With r²SCAN, we obtain for AuZr6N4 (space group Cmcm, #63) a mean Bader charge (Au) of -2.27 e, a mean Bader charge (Zr) of 1.69 e and a mean Bader charge (N) of -1.97 e.
With r²SCAN, we obtain for Ti5In2Ga (space group I4/mmm, #139) a mean Bader charge (Ti) of 0.66 e, a mean Bader charge (In) of -0.84 e and a mean Bader charge (Ga) of -1.60 e.
With r²SCAN+rVV10, we obtain for SrU2S6 (space group P-31m, #162) a mean Bader charge (Sr) of 1.61 e, a mean Bader charge (U) of 2.20 e and a mean Bader charge (S) of -1.00 e.
With r²SCAN, we obtain for BiWO4F (space group C2/m) a mean Bader charge (Bi) of 2.21 e, a mean Bader charge (W) of 2.97 e, a mean Bader charge (O) of -1.11 e and a mean Bader charge (F) of -0.76 e.
Calculations on potassium red bronze (KMo3O9) with r²SCAN+U yield a mean Bader charge (K) of 0.91 e, a mean Bader charge (Mo) of 2.74 e and a mean Bader charge (O) of -1.02 e.
Calculations on FeIrGa (space group P-62m, #189) with r²SCAN yield a mean Bader charge (Fe) of 0.68 e, a mean Bader charge (Ir) of -1.18 e and a mean Bader charge (Ga) of 0.50 e.
With r²SCAN, we obtain for Sc2RuGeSi (space group C2/m, #12) a mean Bader charge (Sc) of 1.56 e, a mean Bader charge (Ru) of -1.47 e, a mean Bader charge (Ge) of -1.48 e and a mean Bader charge (Si) of -0.17 e.
Calculations on YNiGa2 (space group Cmcm, #63) with r²SCAN yield a mean Bader charge (Y) of 1.63 e, a mean Bader charge (Ni) of -0.88 e and a mean Bader charge (Ga) of -0.38 e.
Calculations on Y6AuTe2 (space group Pnma, #62) with r²SCAN+rVV10 yield a mean Bader charge (Y) of 1.03 e, a mean Bader charge (Au) of -2.82 e and a mean Bader charge (Te) of -1.67 e.
With r²SCAN, we obtain for Ca2Ni5Si4 (space group Fmmm) a mean Bader charge (Ca) of 1.40 e, a mean Bader charge (Ni) of -0.63 e and a mean Bader charge (Si) of 0.09 e.
Calculations on Mg2ZrZn9 (space group R-3m, #166) with r²SCAN yield a mean Bader charge (Mg) of 1.57 e, a mean Bader charge (Zr) of 1.37 e and a mean Bader charge (Zn) of -0.50 e.
With r²SCAN+rVV10, we obtain for C10H16N2O8Pd (space group P1, #1) a mean Bader charge (N) of -1.09 e, a mean Bader charge (H) of 0.24 e, a mean Bader charge (Pd) of 0.84 e, a mean Bader charge (C) of 0.73 e and a mean Bader charge (O) of -1.23 e.
Calculations on RhSe4 (space group P21/c, #14) with r²SCAN+rVV10 yield a mean Bader charge (Rh) of 0.30 e and a mean Bader charge (Se) of -0.07 e.
Calculations on CaMg9Zn2 (space group I41/amd, #141) with r²SCAN yield a mean Bader charge (Ca) of 1.34 e and a mean Bader charge (Zn) of -4.05 e.
Calculations on Rh2IrO6 (space group P42/mnm, #136) with r²SCAN yield a mean Bader charge (Rh) of 1.64 e, a mean Bader charge (Ir) of 2.02 e and a mean Bader charge (O) of -0.88 e.
With r²SCAN, we obtain for Be2Si2AsP3 (space group C2, #5) a mean Bader charge (Be) of 1.59 e, a mean Bader charge (Si) of 1.97 e, a mean Bader charge (As) of -1.53 e and a mean Bader charge (P) of -1.87 e.
Calculations on Rb3Sc2PaTe6 (space group C2/m, #12) with r²SCAN+rVV10 yield a mean Bader charge (Rb) of 0.76 e, a mean Bader charge (Sc) of 1.68 e, a mean Bader charge (Pa) of 1.86 e and a mean Bader charge (Te) of -1.25 e.
Calculations on GaSeI (space group Pca21, #29) with r²SCAN+rVV10 yield a mean Bader charge (Ga) of 1.05 e, a mean Bader charge (Se) of -0.70 e and a mean Bader charge (I) of -0.36 e.
Calculations on BaCo2Ga9 (space group P6/mmm, #191) with r²SCAN yield a mean Bader charge (Ba) of 1.25 e, a mean Bader charge (Co) of -0.67 e and a mean Bader charge (Ga) of 0.01 e.
With r²SCAN, we obtain for Zr4AuInN2 (space group P-6m2, #187) a mean Bader charge (Zr) of 1.61 e, a mean Bader charge (Au) of -1.50 e, a mean Bader charge (In) of -0.97 e and a mean Bader charge (N) of -1.98 e.
Calculations on LaZrTi (space group P4/nmm, #129) with r²SCAN yield a mean Bader charge (La) of 0.22 e, a mean Bader charge (Zr) of -0.27 e and a mean Bader charge (Ti) of 0.05 e.
Calculations on YRu2B2 (space group I4/mmm, #139) with r²SCAN yield a mean Bader charge (Y) of 1.83 e, a mean Bader charge (Ru) of -0.58 e and a mean Bader charge (B) of -0.34 e.
Calculations on CaHf4Pd5 (space group P4/mmm, #123) with r²SCAN yield a mean Bader charge (Ca) of 1.33 e, a mean Bader charge (Hf) of 1.63 e and a mean Bader charge (Pd) of -1.57 e.
Calculations on YAu2Si2 (space group P4/nmm) with r²SCAN yield a mean Bader charge (Y) of 1.80 e, a mean Bader charge (Au) of -1.29 e and a mean Bader charge (Si) of 0.39 e.
With r²SCAN, we obtain for Mg3Ni2Al (space group Fd-3m, #227) a mean Bader charge (Mg) of 1.43 e, a mean Bader charge (Ni) of -2.72 e and a mean Bader charge (Al) of 1.16 e.
With r²SCAN, we obtain for Y4Ru3Au (space group P4/mmm, #123) a mean Bader charge (Y) of 1.55 e, a mean Bader charge (Ru) of -1.60 e and a mean Bader charge (Au) of -1.42 e.
With r²SCAN, we obtain for ZrCo5Ga7 (space group Imm2) a mean Bader charge (Zr) of 1.56 e, a mean Bader charge (Co) of -0.29 e and a mean Bader charge (Ga) of -0.02 e.
Calculations on C16H19NO2 (space group P21, #4) with r²SCAN+rVV10 yield a mean Bader charge (C) of 0.16 e, a mean Bader charge (H) of 0.04 e, a mean Bader charge (O) of -1.20 e and a mean Bader charge (N) of -1.01 e.
With r²SCAN+rVV10, we obtain for vacancy-ordered double perovskite Cs2TeI6 a mean Bader charge (Cs) of 0.84 e, a mean Bader charge (Te) of 0.91 e and a mean Bader charge (I) of -0.43 e.
Calculations on Sc5Sn2Sb (space group I4/mcm, #140) with r²SCAN yield a mean Bader charge (Sc) of 1.26 e, a mean Bader charge (Sn) of -1.94 e and a mean Bader charge (Sb) of -2.12 e.
Calculations on C11H16O2 (space group P21, #4) with r²SCAN+rVV10 yield a mean Bader charge (C) of 0.17 e, a mean Bader charge (H) of 0.03 e and a mean Bader charge (O) of -1.20 e.
Calculations on Ta6AlSi (space group Pm-3, #200) with r²SCAN yield a mean Bader charge (Ta) of 0.17 e, a mean Bader charge (Al) of 0.19 e and a mean Bader charge (Si) of -1.22 e.